{"compound": "CrMn₃Ni₂", "space_group": "Amm2", "method": "MACE-MPA-0 (machine-learned potential)", "formation energy per atom [eV atom⁻¹]": 0.0}
{"compound": "MnFeAl", "space_group": "I4mm", "method": "hybrid DFT (HSE06)", "remark": "doubtful: it includes the strain energy of another functional's geometry", "formation energy per atom [eV atom⁻¹]": 0.4}
{"compound": "Ir₂BiSbSe₂", "space_group": "P2₁", "method": "BLYP", "remark": "doubtful: it includes the strain energy of another functional's geometry", "formation energy per atom [eV atom⁻¹]": -0.1}
{"compound": "Nb2MoWO10", "space_group": "P-4m2", "method": "DFT (r2SCAN)", "formation energy per atom [eV atom⁻¹]": -2.5}
{"compound": "Ga₄S₃Te₃", "space_group": "Cm", "method": "rVV10", "formation energy per atom [eV atom⁻¹]": -0.4}
{"compound": "TiRh₅Ga₄", "space_group": "P4/mmm", "method": "OFR2", "remark": "doubtful: it includes the strain energy of another functional's geometry", "formation energy per atom [eV atom⁻¹]": -0.7}
{"compound": "Cu₃VSSe₃", "space_group": "R3m", "method": "SCAN", "formation energy per atom [eV atom⁻¹]": -0.6}
{"compound": "BaSrCl₄", "space_group": "R3̄m", "method": "rMS-RPBEl", "remark": "doubtful: it includes the strain energy of another functional's geometry", "formation energy per atom [eV atom⁻¹]": -2.5}
{"compound": "Hf₆MnZn₅", "space_group": "Immm", "method": "vdW-DF-cx", "remark": "doubtful: it includes the strain energy of another functional's geometry", "formation energy per atom [eV atom⁻¹]": -0.2}
{"compound": "Pb₃Se₂Te", "space_group": "P2/m", "method": "mBEEF", "remark": "doubtful: it includes the strain energy of another functional's geometry", "formation energy per atom [eV atom⁻¹]": -0.5}
{"compound": "TiCu₃Al₂", "space_group": "P6₃/mmc", "method": "DFT (r2SCAN)", "formation energy per atom [eV atom⁻¹]": -0.3}
{"compound": "Sn₃GeS₄Se₄", "space_group": "Pm", "method": "optB88-vdW", "remark": "doubtful: it includes the strain energy of another functional's geometry", "formation energy per atom [eV atom⁻¹]": -0.3}
{"compound": "KInTe₂", "space_group": "I4̄2d", "method": "SevenNet-0 (machine-learned potential)", "formation energy per atom [eV atom⁻¹]": -0.7}
{"compound": "Ta2Ni3Al", "space_group": "P63/mmc", "method": "DFT (PBEsol)", "formation energy per atom [eV atom⁻¹]": -0.4}
{"compound": "YIr₂O₆", "space_group": "P3̄1m", "method": "MACE-MPA-0 (machine-learned potential)", "remark": "not the ground state", "formation energy per atom [eV atom⁻¹]": -1.6}
{"compound": "CoNiCu3", "space_group": "R3m", "method": "AM05", "remark": "doubtful: it includes the strain energy of another functional's geometry", "formation energy per atom [eV atom⁻¹]": 0.1}